Calculated properties

r2SCAN gives Hf on Ru's site in amorphous Ru80P20 (mean over sites) (remark: not checked against measurements; a learned potential made the glass; other atoms move most in some hops; some hops end in hardly any well; sites were chosen for an easy hop of the host's atom) an Em (hop into adjacent Ru vacancy) of 0.55 eV.
r2SCAN predicts that tungsten in place of an ruthenium atom in amorphous Ru46W28N26 (site average) (remark: not checked against measurements; a learned potential made the glass; only 2 sites gave a value; sites were chosen for an easy hop of the host's atom) has an Em (hop into adjacent Ru vacancy) of 1.05 eV.
r2SCAN gives La on Ru's site in amorphous Ru70Ta30 (mean over sites) (remark: not checked against measurements; a learned potential made the glass; only 1 site gave a value; sites were chosen for an easy hop of the host's atom) an Em (hop into adjacent Ru vacancy) of 0.24 eV.
r2SCAN predicts that Ti on Ru's site in amorphous Ru46W28N26 (mean over sites) (remark: not checked against measurements; a learned potential made the glass; other atoms move most in some hops; some hops don't start from their lowest state; only 2 sites gave a value; sites were chosen for an easy hop of the host's atom) has an Em (hop into adjacent Ru vacancy) of 0.11 eV.
RPBE on r2SCAN geometries predicts that boron in place of an ruthenium atom in amorphous Ru50Zr50 (site average) (remark: not checked against measurements; a learned potential made the glass; sites were chosen for an easy hop of the host's atom) has an Em (hop into adjacent Ru vacancy) of 1.06 eV.